First-principles data

Mo_Al at the Σ5 (210)[001] STGB in L1₂ Al3Sc, 1 solute atom per 1.12 nm²; GGA-PBEsol (remark: not checked against measurements); Rice-Wang change in the work of separation per solute atom (negative if embrittling) (solute at its most stable site on either fracture surface) 0.55 eV
Ti segregated at the Σ9 (221)[1-10] symmetric tilt grain boundary in bcc Mo, 1 solute atom per 0.89 nm²; RPBE (remark: only its sign in r2SCAN was checked against measurements); Rice-Wang change in the work of separation per solute atom (negative if embrittling) (solute at its most stable site on either fracture surface) 0.11 eV
P in the Σ5 (001) twist grain boundary of FCC Rh, 1 solute atom per 0.72 nm²; RPBE (remark: only its sign in r2SCAN was checked against measurements); Rice-Wang change in the work of separation per solute atom (negative if embrittling) (solute at its most stable site on either fracture surface) -1.20 eV
P substituting for W at the coincidence interface of tetragonal WSi2(110) with Ti-terminated TiN(111), Γ = 1/0.71 atoms/nm², 4:9 interface supercell, twisted by 0.2°, TiN lattice strained 1.2% and 0.4%; r²SCAN (remark: this method missed its lab check; an idealized interface, with no sites tried inside the TiN; the conductor would break within itself first); Rice-Wang change in the work of separation per solute atom (negative if embrittling) (solute on the WSi2 fracture surface) -0.84 eV; change in the work of separation per area (solute on the WSi2 fracture surface) -0.19 J/m²
Cu_Ru substitutional defect at the Σ9 (221)[1-10] symmetric tilt GB in RuAl (CsCl type), 1 solute atom per 0.80 nm²; GGA-PBEsol (remark: not checked against measurements); Rice-Wang change in the work of separation per solute atom (negative if embrittling) (solute at its most stable site on either fracture surface) -1.42 eV
In at the Cu(111)/Ta2N(0001) coincidence interface (trigonal Ta2N, Ta-terminated), Γ = 1/0.72 atoms/nm², 13:9 interface supercell, twisted by 13.9°, Ta2N lattice strained -1.2% and -1.2%; RPBE (remark: the same calculation in r2SCAN missed its lab check; an idealized interface, with no sites tried inside the Ta2N; the conductor would break within itself first); Rice-Wang change in the work of separation per solute atom (negative if embrittling) (solute on the Ta2N fracture surface) -0.72 eV
S at the Σ11 (113)[1-10] symmetric tilt grain boundary in fcc Cu, one solute atom per 0.85 nm²; GGA-PBEsol (remark: only its sign in r2SCAN was checked against measurements); Rice-Wang change in the work of separation per solute atom (negative if embrittling) (solute left where the cleavage finds it) -1.65 eV
As substituting for Si at the Σ9 (221)[1-10] symmetric tilt grain boundary in fluorite CoSi2, one solute atom per 1.27 nm²; r²SCAN (remark: not checked against measurements); Rice-Wang change in the work of separation per solute atom (negative if embrittling) (solute at its most stable site on either fracture surface) -1.13 eV; change in the work of separation per area (solute at its most stable site on either fracture surface) -0.14 J/m²; free-surface segregation energy from a substitutional site in bulk CoSi2 (negative if bound) (solute at its most stable site on either fracture surface) -1.42 eV
Si-site Ti at the symmetric tilt grain boundary with (112) boundary plane and [1-10] tilt axis in C11b MoSi2, 1 solute atom per 0.82 nm²; r²SCAN (remark: not checked against measurements); Rice-Wang change in the work of separation per solute atom (negative if embrittling) (solute at its most stable site on either fracture surface) 0.13 eV; change in the work of separation per area (solute at its most stable site on either fracture surface) 0.03 J/m²; free-surface segregation energy from a substitutional site in bulk MoSi2 (negative if bound) (solute at its most stable site on either fracture surface) -1.15 eV
Mn atom at the [1-210]-axis symmetric tilt grain boundary on the (10-13) plane of hcp Ru, 1 solute atom per 0.67 nm²; GGA-PBEsol (remark: only its sign in r2SCAN was checked against measurements); Rice-Wang change in the work of separation per solute atom (negative if embrittling) (solute left where the cleavage finds it) -0.16 eV
interstitial F at the coincidence interface of tetragonal MoSi2(110) with β-Si3N4(0001), one solute atom per 0.53 nm², matched at 3:1 surface cells, rotated by 29.9°, Si3N4 strained by 3.1% and 2.8%; RPBE (remark: the same calculation in r2SCAN missed its lab check; an idealized interface, with no sites tried inside the Si3N4; the fracture surfaces are metastable; includes a transfer of charge that parted faces wouldn't have); Rice-Wang change in the work of separation per solute atom (negative if embrittling) (solute on the Si3N4 fracture surface) -1.99 eV
interfacial Cl in the Ir(111)/Ta-TaN(0001) coincidence interface (Ta-terminated TaN, WC structure type), Γ = 1/1.02 atoms/nm², 16:13 interface supercell, twisted by 13.9°, TaN lattice strained 2.7% and 2.7%; GGA-PBEsol (remark: the same calculation in r2SCAN missed its lab check; an idealized interface, with no sites tried inside the TaN; the conductor would break within itself first); Rice-Wang change in the work of separation per solute atom (negative if embrittling) (solute on the Ir fracture surface) -4.71 eV
C segregant at the Ti-terminated Cu(111)/TiN(111) coincidence interface, Γ = 1/0.66 atoms/nm², 4:3 interface supercell, twisted by 30°, TiN lattice strained -2.4% and -2.4%; r²SCAN (remark: this method missed its lab check; an idealized interface, with no sites tried inside the TiN; the conductor would break within itself first); Rice-Wang change in the work of separation per solute atom (negative if embrittling) (solute on the Cu fracture surface) 2.07 eV; change in the work of separation per area (solute on the Cu fracture surface) 0.50 J/m²
O at the Rh(111)/bcc Ta(110) coincidence interface, 0.75 nm² of interface per solute atom, supercell with 6:5 surface cells, rotation angle 19.5°, in-plane strains in Ta of -0.4% and -2.4%; RPBE (remark: the same calculation in r2SCAN missed its lab check; an idealized interface, with no sites tried inside the Ta; the conductor would break within itself first); Rice-Wang change in the work of separation per solute atom (negative if embrittling) (solute on the Ta fracture surface) -1.67 eV
interfacial Zn in the Cu(111)/Ta-TaN(0001) coincidence interface (Ta-terminated TaN, WC structure type), Γ = 1/0.66 atoms/nm², 4:3 interface supercell, twisted by 30°, TaN lattice strained -0.6% and -0.6%; r²SCAN (remark: this method missed its lab check; an idealized interface, with no sites tried inside the TaN; the host has moments that may be an artifact; the conductor would break within itself first); Rice-Wang change in the work of separation per solute atom (negative if embrittling) (solute on the TaN fracture surface) -0.23 eV; change in the work of separation per area (solute on the TaN fracture surface) -0.06 J/m²
Mo segregated at the Σ9 (114)[1-10] symmetric tilt grain boundary in bcc W, 1 solute atom per 0.85 nm²; r²SCAN (remark: only its sign was checked against measurements); Rice-Wang change in the work of separation per solute atom (negative if embrittling) (solute left where the cleavage finds it) -0.07 eV; change in the work of separation per area (solute left where the cleavage finds it) -0.01 J/m²
Co-for-Al substitution at the CSL interface of RuAl(110) and TiN(111) (Ti-terminated), Γ = 1/1.64 atoms/nm², 13:21 interface supercell, twisted by 11.3°, TiN lattice strained 1.7% and -1.2%; r²SCAN (remark: this method missed its lab check; an idealized interface, with no sites tried inside the TiN; the conductor would break within itself first); Rice-Wang change in the work of separation per solute atom (negative if embrittling) (solute on the TiN fracture surface) 2.28 eV; change in the work of separation per area (solute on the TiN fracture surface) 0.22 J/m²
interfacial Ta at coincident Mo(110)/TiN(001), Γ = 1/0.84 atoms/nm², 12:10 interface supercell, twisted by 26.2°, TiN lattice strained -1.9% and -4.1%; RPBE (remark: the same calculation in r2SCAN missed its lab check; an idealized interface, with no sites tried inside the TiN; the fracture surfaces are metastable); Rice-Wang change in the work of separation per solute atom (negative if embrittling) (solute on the Mo fracture surface) 0.04 eV
hydrogen incorporated interstitially at the coincidence phase boundary between (111)-oriented Al3Sc and (0001)-oriented titanium, 0.87 nm² of interface per solute atom, supercell with 1:4 surface cells, rotation angle 0°, in-plane strains in Ti of -1.6% and -1.6%; r²SCAN (remark: this method missed its lab check; an idealized interface, with no sites tried inside the Ti; the conductor would break within itself first); Rice-Wang change in the work of separation per solute atom (negative if embrittling) (solute on the Ti fracture surface) -0.44 eV; change in the work of separation per area (solute on the Ti fracture surface) -0.08 J/m²
S substituting for Ti at the coincidence interface of C54 TiSi2(001) with Ti-terminated TiN(111), one solute in every 1.38 nm², 7:19 surface cells coincident, 4.2° twist, TiN lattice strained by -3.1% and -3.6%, axes ordered from a (shortest) to c (longest); RPBE (remark: the same calculation in r2SCAN missed its lab check; an idealized interface, with no sites tried inside the TiN; the host has moments that may be an artifact; the interface was relaxed in a higher electronic state; the conductor would break within itself first); Rice-Wang change in the work of separation per solute atom (negative if embrittling) (solute on the TiSi2 fracture surface) -2.07 eV
interstitial C at the coincidence interface of B20 CoSi(001) with Ti(0001), 1.15 nm² of interface per solute atom, supercell with 6:15 surface cells, rotation angle 0°, in-plane strains in Ti of 3.4% and -0.5%; GGA-PBEsol (remark: the same calculation in r2SCAN missed its lab check; an idealized interface, with no sites tried inside the Ti; the partner has distorted; the interface was relaxed in a higher electronic state; a lower, rearranged form isn't counted; the conductor would break within itself first); Rice-Wang change in the work of separation per solute atom (negative if embrittling) (solute on the CoSi fracture surface) 2.75 eV
Al segregant at the Ti-terminated Ir(111)/TiN(111) coincidence interface, Γ = 1/1.02 atoms/nm², 16:13 interface supercell, twisted by 13.9°, TiN lattice strained 0.8% and 0.8%; r²SCAN (remark: this method missed its lab check; an idealized interface, with no sites tried inside the TiN; the conductor would break within itself first); Rice-Wang change in the work of separation per solute atom (negative if embrittling) (solute on the Ir fracture surface) -0.50 eV; change in the work of separation per area (solute on the Ir fracture surface) -0.08 J/m²
Mo at the coincidence interface of Rh(111) with Al-terminated α-Al2O3(0001), one solute atom per 0.75 nm², matched at 3:1 surface cells, rotated by 30°, Al2O3 strained by -2.2% and -2.2%; r²SCAN (remark: this method missed its lab check; an idealized interface, with no sites tried inside the Al2O3; the cell's two interfaces act on each other across the thin layer; the host has moments that may be an artifact); Rice-Wang change in the work of separation per solute atom (negative if embrittling) (solute on the Rh fracture surface) -0.08 eV; change in the work of separation per area (solute on the Rh fracture surface) -0.02 J/m²
C at the Σ5 (310)[001] symmetric tilt grain boundary in fcc Ir, one solute atom per 0.94 nm²; RPBE (remark: only its sign in r2SCAN was checked against measurements); Rice-Wang change in the work of separation per solute atom (negative if embrittling) (solute at its most stable site on either fracture surface) -0.92 eV
Mg segregant at the Al-terminated Cu(111)/α-Al2O3(0001) coincidence interface, Γ = 1/0.72 atoms/nm², 13:4 interface supercell, twisted by 13.9°, Al2O3 lattice strained -4.2% and -4.2%; RPBE (remark: the same calculation in r2SCAN missed its lab check; an idealized interface, with no sites tried inside the Al2O3; the cell's two interfaces act on each other across the thin layer; the fracture surfaces are metastable); Rice-Wang change in the work of separation per solute atom (negative if embrittling) (solute on the Cu fracture surface) 1.52 eV
Ru substituting for Ni at the (110) twin boundary in MnP-type NiSi, one solute atom per 0.68 nm²; r²SCAN (remark: not checked against measurements; the fracture surfaces are metastable); Rice-Wang change in the work of separation per solute atom (negative if embrittling) (solute at its most stable site on either fracture surface) 0.20 eV; change in the work of separation per area (solute at its most stable site on either fracture surface) 0.05 J/m²; free-surface segregation energy from a substitutional site in bulk NiSi (negative if bound) (solute at its most stable site on either fracture surface) 0.07 eV
sulfur substituted for copper at the (112)[1-10] symmetrical tilt grain boundary in theta-CuAl2, 1 solute atom per 0.83 nm²; GGA-PBEsol (remark: not checked against measurements; the fracture surfaces are metastable); Rice-Wang change in the work of separation per solute atom (negative if embrittling) (solute at its most stable site on either fracture surface) -2.47 eV
substitutional B on Si sites at the CoSi(001)/TiN(111) interface (B20 CoSi, Ti-terminated TiN), Γ = 1/1.15 atoms/nm², 6:15 interface supercell, twisted by 0°, TiN lattice strained 1.5% and -2.4%; GGA-PBEsol (remark: the same calculation in r2SCAN missed its lab check; an idealized interface, with no sites tried inside the TiN; the interface was relaxed in a higher electronic state; the conductor would break within itself first); Rice-Wang change in the work of separation per solute atom (negative if embrittling) (solute on the TiN fracture surface) 3.07 eV
Sn segregant at the O-terminated Mo(110)/SiO2(0001) coincidence interface (SiO2 as α-quartz), Γ = 1/1.19 atoms/nm², 17:6 interface supercell, twisted by 4.7°, SiO2 lattice strained -0.9% and -4.3%; RPBE (remark: the same calculation in r2SCAN missed its lab check; an idealized interface, with no sites tried inside the SiO2; the partner has distorted; the conductor would break within itself first; the fracture surfaces are metastable; the bare oxygen-rich face may have a lower form); Rice-Wang change in the work of separation per solute atom (negative if embrittling) (solute on the Mo fracture surface) -3.16 eV
C substituting for Si at the coincidence interface of tetragonal WSi2(110) with Si-terminated 3C-SiC(111), Γ = 1/0.71 atoms/nm², 4:9 interface supercell, twisted by 0.2°, SiC lattice strained -1.7% and -2.5%; RPBE (remark: the same calculation in r2SCAN missed its lab check; an idealized interface, with no sites tried inside the SiC; a lower, rearranged form isn't counted); Rice-Wang change in the work of separation per solute atom (negative if embrittling) (solute on the WSi2 fracture surface) -0.38 eV
Sn_Al at the Σ3 (112)[1-10] STGB in CsCl-type NiAl, 1 solute atom per 0.80 nm²; r²SCAN (remark: not checked against measurements); Rice-Wang change in the work of separation per solute atom (negative if embrittling) (solute at its most stable site on either fracture surface) -1.71 eV; change in the work of separation per area (solute at its most stable site on either fracture surface) -0.34 J/m²; free-surface segregation energy from a substitutional site in bulk NiAl (negative if bound) (solute at its most stable site on either fracture surface) -2.04 eV
Al at the coincidence heterointerface of Cu(111) on Si-terminated 3C-SiC(111), Γ = 1/0.72 atoms/nm², 13:9 interface supercell, twisted by 13.9°, SiC lattice strained -1.4% and -1.4%; RPBE (remark: the same calculation in r2SCAN missed its lab check; an idealized interface, with no sites tried inside the SiC; the conductor would break within itself first; includes a transfer of charge that parted faces wouldn't have); Rice-Wang change in the work of separation per solute atom (negative if embrittling) (solute on the SiC fracture surface) -0.62 eV